* ZnSnAs$_2$ (P-4m2): r2SCAN+rVV10 shear modulus 36 GPa, Young's modulus 91 GPa [expt.: ZnSnAs2 (I-42d): Young's modulus 97.7 GPa]
* GdBi31O16Se32 (P1): r2SCAN+rVV10 shear modulus 22 GPa, Young's modulus 59 GPa
* Be$_2$SnSiP$_4$ (Pmn2$_1$): r2SCAN+rVV10 shear modulus 63 GPa, Young's modulus 154 GPa
* LiCuAl$_2$Se$_4$ (I-4): r2SCAN+rVV10 shear modulus 25 GPa, Young's modulus 66 GPa
* FeCoP (F-43m): r²SCAN shear modulus 67 GPa, Young's modulus 179 GPa
* Na$_3$Nb$_3$MoO$_{12}$ (R-3): r²SCAN shear modulus 28 GPa, Young's modulus 73 GPa
* Bi$_2$GeO$_5$ (Cmc2$_1$): r²SCAN shear modulus 45 GPa, Young's modulus 110 GPa
* Co$_3$PdTe$_4$ (P-42m): r2SCAN+rVV10 shear modulus 20 GPa, Young's modulus 50 GPa
* NaMg$_4$Al (P-6m2): r2SCAN+rVV10 shear modulus 13.7 GPa, Young's modulus 36.2 GPa
* HgPt4Te3 (P-3m1): r²SCAN shear modulus 20 GPa, Young's modulus 52 GPa
* Sr4Bi3 (I-43d): r2SCAN+rVV10 shear modulus 17 GPa, Young's modulus 43 GPa
* Ba8La4Cu3O6N6 (Immm): r²SCAN shear modulus 38 GPa, Young's modulus 99 GPa
* In$_4$S$_3$ (Pnnm): r²SCAN shear modulus 18 GPa, Young's modulus 44 GPa
* CaFe$_2$O$_4$ (Pnma): r2SCAN+U shear modulus 96 GPa, Young's modulus 245 GPa
* Ta$_{12}$Ag$_6$N$_5$ (C2/m): GGA-PBEsol shear modulus 81 GPa, Young's modulus 214 GPa
* Co$_9$Ge (Cmmm): r²SCAN shear modulus 87 GPa, Young's modulus 226 GPa
* Ca$_2$NiCu$_2$ (Immm): r²SCAN shear modulus 25 GPa, Young's modulus 66 GPa
* Nb$_3$AsS$_3$ (P6$_3$/m): r2SCAN+rVV10 shear modulus 57 GPa, Young's modulus 144 GPa
* Cu2V2Mo7S18 (C2/m): r²SCAN shear modulus 40 GPa, Young's modulus 100 GPa
* MgZn2TeSe2 (I-4m2): r2SCAN+rVV10 shear modulus 23 GPa, Young's modulus 61 GPa
* SnNb2S4 (R-3m): r2SCAN+rVV10 shear modulus 30 GPa, Young's modulus 77 GPa
* InAlF6 (R-3): r²SCAN shear modulus 38 GPa, Young's modulus 80 GPa
* UNi$_4$As$_2$ (P4$_2$/mnm): r²SCAN shear modulus 51 GPa, Young's modulus 138 GPa
* Ti$_3$C$_2$Sb$_2$ (R-3m): r²SCAN shear modulus 43 GPa, Young's modulus 106 GPa
* TlAgMgHgS$_4$ (I-4): r²SCAN shear modulus 15 GPa, Young's modulus 42 GPa
* Tc$_9$Al$_8$Ge$_{10}$ (I4mm): GGA-PBEsol shear modulus 137 GPa, Young's modulus 331 GPa
* LiAsTeO$_6$ (R3): r2SCAN+rVV10 shear modulus 135 GPa, Young's modulus 314 GPa
* Ni$_2$CuAl$_5$ (R-3m): r²SCAN shear modulus 79 GPa, Young's modulus 197 GPa
* SrLaNiSn (Pnma): r²SCAN shear modulus 20 GPa, Young's modulus 50 GPa
* Na$_2$Sr$_4$Be$_5$Si$_5$ (R3m): r2SCAN+rVV10 shear modulus 37 GPa, Young's modulus 86 GPa
* Ho$_6$MnBi$_2$ (P-62m): r²SCAN shear modulus 34 GPa, Young's modulus 85 GPa
* Pt3AuBi5Te3 (P3m1): r2SCAN+D4 shear modulus 20 GPa, Young's modulus 52 GPa